Simulation summary

Calculations on a surface O atom (bonded to H and Al, and to Al of the adsorbate; 0.5 Å below the adsorbate-free surface's top heavy atom) beside intact adsorbed AlMeCl2 on amorphous Al2O3 with 7.2 OH per nm² (coverage 0.90 per nm²) with r2SCAN on r2SCAN+rVV10 geometries (remark: one small patch, and a learned potential made the glass; the surface is metastable, as it has a lower form) yield an O Bader charge (ground state) of -1.51 e and an O Bader charge (core-hole state, incl. hole charge) of -0.91 e.
With r2SCAN+rVV10, we obtain for a free-standing (-101) film of 8 cation layers cut from monoclinic (P21/c) HfO2 (with 1 HF taken up on each face per 35 Å² cell) (remark: not checked against measurements) a mean F–cation distance for F atoms bonded to 1 cation at the surface of 1.92 angstrom, a mean net atomic charge from Bader analysis for surface fluorine bound to 1 cation of -0.71 e, a mean d(M–O_3c) at the surface of 2.09 angstrom, a mean Bader charge q_B of μ_3-O at the surface of -1.30 e, a mean bond distance from surface OH to its 2 neighbouring cations of 2.18 angstrom and an average Bader charge on surface OH groups coordinated to 2 metal atoms of -0.67 e.
Calculations on wurtzite GaN with B on 16.7% of the cation sites ((0001) film at -1% biaxial strain, one quasi-random Ga40B8N48 cell, uniform polarization reversal through the layered hexagonal structure) with HSE06 on r2SCAN+rVV10 geometries yield a theoretical bandgap energy (at the transition state) of 3.4 eV.
With HSE06 on r2SCAN geometries, we obtain for an In atom (bonded to 5 O at 2.03 to 2.47 Å) in amorphous In-Ga-Zn oxide (In:Ga:Zn = 2:1:1) (defect-free, quenched sample 1) (remark: such values missed their lab check, which had only other elements; a learned potential made the glass) a ¹¹⁵In NMR quadrupolar coupling parameter C_Q of -335 MHz.
Calculations on gaseous InI (name: indium monoiodide) with ωB97M-V without VV10//ωB97X-D3(BJ) (remark: not checked against measurements) yield an average static electronic dipole polarizability of 12.3 Å^3.
With scalar-relativistic r2SCAN, we obtain for a free pair of neutral scandium and iridium atoms (most stable electronic state found) an energy of the HOMO with the atoms 1.3 Å apart of -3.49 eV, an energy of the HOMO with the atoms 1.4 Å apart of -3.60 eV, an energy of the HOMO with the atoms 1.5 Å apart of -3.78 eV, an energy of the HOMO with the atoms 1.6 Å apart of -4.00 eV and an energy of the HOMO with the atoms 1.8 Å apart of -4.50 eV.
Calculations on the reaction C4H10N* → C4H8 + NH2* at a full inhibitor layer of butylamine (bound by BuNH2 → C4H10N* + ½ H2; 6.1 per nm²) on clean (110) surface of tungsten (1.48 nm² of surface per supercell) with transition-state theory on r2SCAN+rVV10 (remark: this method missed its lab check on layers' densities and losses; the loss may only thin the layer; with estimated vibrations) yield a lg(r_net / s⁻¹) per site, competing pathways excluded, T = 150 °C of -7.5, a lg(r_net / s⁻¹) per site, competing pathways excluded, T = 250 °C of -3.6, a lg(r_net / s⁻¹) per site, competing pathways excluded, T = 350 °C of -0.9 and a lg(r_net / s⁻¹) per site, competing pathways excluded, T = 450 °C of 1.0.
Calculations on the third intermediate in the aqueous cleavage of the Si-O bond of Si(NH2)(OH)2-OSiH3 (a cluster model of silicon oxynitride) by water (helped by H3PO4) (3 further explicit waters, etchant at 1 mol/L, associative path; at this point: adduct) with B3LYP-D4/C-PCM yield a distance between the central Si and the leaving O of 1.872 angstrom.
Calculations on the polar Pca2₁ phase of ZrO2 with 3.12 cat.% Lu and 3.12 cat.% Nb (stress-free, Zr30LuNbO64 SQS supercell, one configuration) with r2SCAN+rVV10 yield a CN_eff(O) of 3.4 and a mean bond length around O of 2.142 angstrom.
With r2SCAN ΔSCF, we obtain for a-InGaZnO4 cooled at a rate of 3 × 10¹² K/s (no defects introduced) (remark: such values missed their lab check; a learned potential made the glass) a change in the mean binding-energy difference O 1s less Ga 2p (relative to crystalline β-Ga2O3, mean over 7 quenched samples) of -0.25 eV, a change in the mean binding-energy difference O 1s less Ga 2p (relative to crystalline β-Ga2O3, lowest of 7 quenched samples) of -0.30 eV, a change in the mean binding-energy difference O 1s less Ga 2p (relative to crystalline β-Ga2O3, highest of 7 quenched samples) of -0.17 eV, a sample-to-sample variation (1σ) of the shift in the average O 1s minus Ga 2p binding-energy separation for 7 quenched samples of 0.05 eV, a change in the mean binding-energy difference O 1s less In 3d (relative to crystalline In2O3, mean over 7 quenched samples) of 0.14 eV and a change in the mean binding-energy difference O 1s less In 3d (relative to crystalline In2O3, lowest of 7 quenched samples) of 0.00 eV.
Calculations on gaseous MoCpBr (name: bromo(cyclopentadienyl)molybdenum) with PBE0-D3(BJ)//ωB97X-D3(BJ) (remark: the singlet is spin-contaminated, so the true gap is probably about twice this) yield an electronic energy of the singlet state with respect to the triplet state of 0.25 eV.
With optB88-vdW//rev-vdW-DF2, we obtain for decomposition of adsorbed Ir(CH2CHCH2)(CO)2 to adsorbed Ir(CO)2 and adsorbed CH2CHCH2 on the Ir(211) surface (remark: the same calculation in rev-vdW-DF2 missed its lab check) an E_a from the adsorbed reactant of 0.37 eV.
Calculations on an O atom (bonded to 3 In and 1 Ga; 3.23 Å from the defect) at interstitial H (charge +1; as a hydroxyl; nearest metals Zn at 2.4 Å, In at 2.5 Å, In at 2.8 Å, Ga at 2.9 Å and Zn at 2.9 Å) in amorphous In-Ga-Zn oxide (In:Ga:Zn = 1:3:2) with r2SCAN (remark: such values missed their lab check; a learned potential made the glass) yield a nuclear quadrupole coupling constant C_Q of ¹⁷O of -2.63 MHz and a quadrupolar asymmetry parameter η_Q of 0.61.
With r2SCAN+rVV10, we obtain for the reaction Hf* + CH3CN(g) → Hf(CH3CN)* at a top Hf atom (originally bonded to 6 F) on (100) HfF4 surface (periodic surface cell, 1.52 nm² in area) (remark: not checked against measurements) a ligand-uptake reaction energy of -1.72 eV.
With transition-state theory on r2SCAN+rVV10 (no better than guessing on published processes), we obtain for the initial uptake of tetrakis(dimethylamido)hafnium after the inhibitor aniline (100 Pa; a layer with a one-molecule gap in each cell wherever it stays) on bare W(110) versus hydroxylated monoclinic ZrO2(-111), with 4.5 bridging OH per nm² (precursor at 10 Pa) (remark: this method missed its lab check on sticking probabilities; first steps on ideal surfaces, not a film's selectivity; this approach missed its lab check on selectivity; uptake on W(110) may be too high) a base-10 logarithm of the uptake rate on W(110) relative to ZrO2 at 150 °C of 0.0.
With r2SCAN, we obtain for an O atom (bonded to 4 In; 3.58 Å from the defect) at interstitial H (charge -1; as a hydroxyl; nearest metals In at 2.9 Å, In at 2.9 Å, In at 2.9 Å, In at 3.0 Å and In at 3.0 Å) in amorphous-phase In2O3 (remark: such values missed their lab check; a learned potential made the glass; it may ionize in a larger cell; metals trap two of the electrons, and in HSE06 such forms are almost never as stable as charge +1; includes a lasting rearrangement of the glass) a nuclear quadrupole coupling constant C_Q of ¹⁷O of 1.87 MHz and a quadrupolar asymmetry parameter η_Q of 0.28.
With PBEsol on HSE06 geometries, we obtain for a boron substitutional next to a nitrogen substitutional in diamond cubic Si (charge -1, spin 1/2, about C3v symmetry, nucleus: Si with 1 B at 2.01 Å and 3 Si at 2.36 to 2.38 Å, 2.01 Å from the atom with the most spin, mean of 3 alike) (remark: sensitive to the k-mesh) a spin-up minus spin-down electron count in the atom's Voronoi cell of 0.015 electrons.
With r2SCAN+rVV10, we obtain for the etch step *Al + *NH2 + HBr(g) → *Al-Br + NH3(g) (HBr turning NH2 into NH3) on (NH2 + H)/AlN(10-10) (1 NH2 per top Al site, 1 H per top N site) (simulation box with 0.93 nm² in-plane area) a Al-Br distance in the product between the atoms that were meant to bond of 3.88 Å.
With LAK on r2SCAN geometries, we obtain for Sn-substituted β-Ga2O3 (C2/m, Sn on Ga sites, Sn/(Sn+Ga) = 4.17 at.%, 1.6×10²¹ cm⁻³) (periodically repeated neutral dopants, site with 6 O neighbors and point symmetry m, r2SCAN lattice constants of the pristine host, no SOC) (remark: not checked against measurements) a height of the Fermi level above the conduction band bottom in the undoped crystal with the same free-electron density and a uniform neutralising background of 1.343 eV.
With LAK on r2SCAN geometries, we obtain for ZnO (P63mc) with Cd on 6.25% of the Zn sites (2.6×10²¹ cm⁻³) (periodic array of neutral dopants, at the undoped r2SCAN lattice, no spin-orbit coupling) (remark: not checked against measurements) a CB velocity ratio (doped/undoped, corrected for zone folding, at the E_F expected for 1 e⁻ per dopant) of 0.99, a spectral weight of the unfolded conduction band at the hypothetical E_F for n = N_dopant of 97 %, a cadmium admixture in the conduction band at the level reached if each dopant gave one electron of 6.8 % and a pre-doping CB weight on the replaced atom at E_F for 1 e⁻ per dopant of 2.7 %.
Calculations on Al(CH3)ClF adsorbed on Al-terminated RuAl(100) with optB88-vdW//rev-vdW-DF2 (remark: the same calculation in rev-vdW-DF2 missed its lab check on binding energies) yield a harmonic-oscillator adsorption free energy at 10 Pa, 200 °C of -0.97 eV, a harmonic-oscillator adsorption free energy at 10 Pa, 300 °C of -0.68 eV and a harmonic-oscillator adsorption free energy at 10 Pa, 400 °C of -0.40 eV.
Calculations on the reaction Si-O + HF → Si-F + H-O of one molecule with one Si-O bond in SiOₓ (amorphous, x = 1.75, cell formula Si40O70) (lowest value found among bonds of this type) with r2SCAN on r2SCAN+rVV10 geometries (remark: the same calculation in r2SCAN+rVV10 missed its lab check on reaction energies; the glass is a bond-switching model) yield an energy of the product minus that of the free molecule plus the empty glass of -0.88 eV.
Calculations on tetragonal CaPd2P2 in I4/mmm ((101) single crystal, transport along [010], fully diffuse surface scattering (p = 0)) with r2SCAN + a Boltzmann size-effect model (remark: not checked against measurements; its bulk resistivity comes from a calculation that missed its lab check) yield a ρ_film (5 nm, 295 K) of 47.7 micro-ohm cm, a ρ_film (10 nm, 295 K) of 38.9 micro-ohm cm and a ρ_film (20 nm, 295 K) of 34.6 micro-ohm cm.
Calculations on the gas-phase reaction SiCl(CH3)3 + cyclo[NHSiH2NHSiH2] → Si(CH3)3(NHSiH2NHSiH2Cl) (second reactant: a molecular model of a silazane ring of two Si; surface modeled: silicon nitride) with PBE0-D3(BJ)//ωB97X-D3(BJ) (remark: not checked against measurements; a structure keeps a stray imaginary mode) yield a 298 K reaction enthalpy of -96.4 kJ mol⁻¹.
With RPBE, we obtain for a germanium dangling bond with two Si back-bonds and one Ge back-bond near the SiO2/Si0.25Ge0.75(001) interface, Si0.25Ge0.75 relaxed (0.9 Å into the Si0.25Ge0.75 from interface 1, total charge 0, reaction: Ge-H → bare Ge + H in a nearby bond) (remark: one path at one site in one model; the products have a lower arrangement; the same calculation in HSE06 missed its lab check) a back-reaction barrier, E_b,rev of 0.28 eV and a reaction energy, ΔE of 1.60 eV.
Calculations on gaseous IrBr(CO)2⁺ (doublet, cation of: bromodicarbonyliridium) with ωB97X-D3(BJ) yield an Ir–Br distance of 2.303 angstrom, a shortest Ir–C bond length (central atom to ligand) of 1.844 angstrom, a longest center-to-ligand Ir–C distance of 1.958 angstrom, a smallest Br–Ir–C valence angle of 102 °, a max. bond angle Br-Ir-C of 154 ° and a carbon–iridium–carbon angle of 90 °.
With r2SCAN, we obtain for the Σ33(441) STGB with tilt axis [1-10] in face-centred cubic Rh (remark: not checked against measurements; a lower structure may exist; the cut leaves faces that lie above the crystal's plain ones; may depend on the cell's size) a W_sep (work of separation) of 4.20 J/m^2.
Calculations on copper-site arsenic in cuprite (Cu2O) with HSE06 (remark: spin-orbit coupling matters here, and is left out; a charge may not be stable) yield a double acceptor level (−/2−) above E_v of 1.80 eV and a double acceptor level (−/2−) below E_c of 0.23 eV.
With ωB97M-V//ωB97X-D3(BJ), we obtain for the gas-phase dissociation MoCl3(NCMe)⁻ → MoCl2(NCMe)⁻ + Cl (NCMe: acetonitrile) (remark: not checked against measurements; a ground state's spin is unsure) a 0 K dissociation energy of 3.63 eV.
With r2SCAN on HSE06 geometries, we obtain for nitrogen-site oxygen next to oxygen in an interstitial position in β-Si3N4 (charge 0, spin 1/2, on the N site with 3 Si at a mean 1.73 Å, about Cs symmetry, nucleus: N with 3 Si at 1.74 Å, 2.63 Å from the atom with the most spin) a ¹⁴N NQCC of -2.60 MHz and a spin-up minus spin-down electron count in the atom's Voronoi cell of 0.016 electrons.
With r2SCAN+rVV10, we obtain for the P21/c monoclinic phase of Hf0.5Zr0.5O2 with Er dopants at 6.25% of cation sites and charge-neutralizing O vacancies at 1.56% of sites (in-plane cell vectors of the polar phase's (111) plane scaled by +2% biaxial strain, own orientation of lowest energy, one special quasi-random Hf15Zr15Er2O63 cell) (remark: not checked against measurements) a mean static relative permittivity at constant strain of 19.2, a clamped out-of-plane static dielectric constant, long axis tilted ~55° and 2-fold axis ~55° from the film normal, the normal lying within the obtuse angle of 19.7, a mean electronic dielectric constant of 4.79, a lowest principal low-frequency permittivity at constant strain, electronic plus ionic of 16.6, an ε_2^S (static, ε_1^S ≤ ε_2^S ≤ ε_3^S, principal values) of 20.2 and a largest eigenvalue of the static dielectric tensor at fixed strain of 20.8.
Calculations on wurtzite Al0.67Sc0.33N with Y on 12.5% of the cation sites (stress-free, one quasi-random Al26Sc16Y6N48 cell) with r2SCAN yield a basal-plane static dielectric constant at fixed strain of 10.45 and a clamped static relative permittivity along the c axis of 15.06.